Simulation summary

According to r²SCAN+rVV10, a substitutional Cr impurity at the Nb site (next to 6 S) in Nb2Pt3S6Se4 (space group P3m1) (substituted fraction x = 1/6) (remark: doubtful) has a total spin magnetic moment of the cell of 2.085 Bohr magnetons.
At the SOGGA level, Cl substituting for S (site 2 of 10) in CuZn3InS5 (space group P1) (5% Cl) (remark: doubtful: the moment doesn't fit the electron count, so bands are partly filled on this k-mesh) shows a total spin magnetic moment of the cell of 0.748 Bohr magnetons and a largest local spin magnetic moment μ_spin of 0.206 Bohr magnetons.
According to DD-RSH-CAM, a substitutional Fe impurity at the S site (site 4 of 8) in AsS2 (space group P2_1) (substituted fraction x = 1/16) has a total spin magnetic moment of the cell of 2 Bohr magnetons.
According to AK13, a neutral vacancy on the O sublattice (3-fold site) in Na2ScCrO4 (space group P2/m) (supercell of 32 atoms) has a total spin magnetic moment of the cell of 12 Bohr magnetons and a largest local spin magnetic moment μ_spin of 3.155 Bohr magnetons.